DFT results

Na2PdH6 in Fm-3m by LDA → volume 10 Å³/atom
tetragonal KBaAgVSe₄ in I4̄ by r²SCAN → calculated band gap 0.0 eV
tetragonal Ba₂ZrS₂Te₂ in I4/mmm by r²SCAN → volume 32 Å³/atom
trigonal Ga₃AlN₄ in P3m1, (0001) plane strained biaxially by +1.2% by r²SCAN → perpendicular strain ε_⊥ along the (0001) normal -0.575 %
tetragonal SrMgAl₃ in I4̄m2 by HSE12 → C33 114.4 GPa, C44 49.65 GPa, Poisson's ratio (Hill) 0.189, polycrystalline P-wave velocity 6.223 km s⁻¹, v_t (polycrystal) 3.854 km s⁻¹, elastic Debye temperature θ_D 441.8 K
Zn2STe in P3m1, +2.4% biaxial strain in the (11-20) plane, other dimensions held by HISS → calculated band gap 1.3 eV [experimental value: unstrained ZnS0.5Te0.5 (alloy): band gap = 2.36 eV]
tetragonal MnPtNi₂ in I4̄m2 by TASK → magnetization M 1.5 μB per atom
MgTiN2 in R-3m, +3% biaxial strain in the (0001) plane by r²SCAN → total energy per atom referenced to zero strain 29.30 meV/atom, mean in-plane normal stress in the tension-positive convention 15.50 GPa